SevenNet-0 (machine-learned potential) run on TaNbO4 (P21/c), -3% uniaxial strain along [100] finished: energy relative to the unstrained cell = 3.740 meV/atom, uniaxial stress, positive in tension = -3.175 GPa
PBEsol run on ordered Co2Si0.75Ge0.25 (Pm), uniaxially strained by -1% along [010] (remark: doubtful: the average over energy may be far from the value at the Fermi level itself, and can even change the other way) finished: density of states within about 0.4 eV of the Fermi level = 0.999 states/eV per atom
LDA run on GaAl2N3 (P3m1), -2% biaxial strain in the (0001) plane finished: hole mass (harmonic mean over directions) = 0.678 m_e
PBEsol run on ordered Hf0.25Zr0.75N (Pm-3m) finished: volume = 11.7 Å³ per atom
MACE-MPA-0 (machine-learned potential) run on BiO3Ru (R3c) finished: volume = 12.8 Å³ per atom
LDA run on MoNbSi6V (P2) finished: calculated band gap = 0.00 eV
PBEsol run on Bi2CdPb (P-4m2), pressurized to 2 GPa finished: density of states within about 0.2 eV of the Fermi level = 0.281 states/eV per atom, mean Fermi velocity = 5.078 10⁵ m/s
MACE-MPA-0+D3(BJ) (machine-learned potential) run on Al2NbO8Ta (Cm) finished: shear modulus (Hill average) = 73.60 GPa, Young's modulus (Hill average) = 193.3 GPa, Poisson's ratio (Hill average) = 0.314, longitudinal speed of sound in a polycrystal = 7.197 km/s, transverse speed of sound in a polycrystal = 3.751 km/s, elastic Debye temperature = 544.9 K
LDA run on TiGeO4 (Cmmm), +1% biaxial strain in the (010) plane finished: calculated band gap = 1.11 eV
SevenNet-l3i5 (machine-learned potential) run on C6Si5Sn (Cm) (remark: without LO-TO splitting) finished: highest zone-center phonon = 843 cm⁻¹
rev-vdW-DF2 run on AsBeClMn (Cm) finished: volume = 17.9 Å³ per atom
HSE06 run on GeO8Si2Sn (C2), [010] axis strained by +3.6%, remaining dimensions unchanged finished: calculated band gap = 5.31 eV